First-principles data

HSE12s gives NbO₂ (P2₁/c) a calculated band-gap energy of 1.3 eV. In experiments on NbO2 (I41/a), the band gap is 0.88 eV.

HSE06 gives SrAu3Ga (P4/nmm) (remark: doubtful: it includes the strain energy of another functional's geometry) an E_form of -0.6 eV per atom.

LDA predicts that Sn substituting for Bi in Sr4BiP2 (I-42d) (12.5% Sn) has an average DOS within approximately ±0.4 eV of the Fermi level of 0.731 states/eV per atom.

PET-OMAD-S (machine-learned potential) predicts that a substitutional Pb impurity at the Pt site (8-fold site) in Pt₂Te (C2/m) (1 in 24) has an energy of substitution of 0.5 eV.

r²SCAN gives neutral C in an interstitial position in ZrCuAl₂ (P4/mmm) (32-atom cell) an average DOS within approximately ±0.4 eV of the Fermi level of 0.338 states/eV per atom.

r²SCAN predicts that a substitutional Li impurity at the Cu site in chalcopyrite CuGaS₂ (1 in 10) has an a of 5.334 angstrom, a lattice parameter c of 10.51 angstrom, an average distance from the dopant site to its 4 nearest neighbors of 2.366 angstrom and a volume change per atom of 0.561 %.

HSE06 predicts that a substitutional Si impurity at the In site (8-fold site) in In₁₀Sn₄Bi (I4/m) (1 in 20) (remark: doubtful) has an energy of substitution of 1.1 eV.

PBEsol+DMFT gives a neutral Bi vacancy in NaFe₂BiO₆ (R3) (40-atom cell) a largest screened d-shell local moment in the paramagnetic phase of 3.496 Bohr magnetons and an instantaneous d-shell moment (maximum over sites) of 3.696 Bohr magnetons.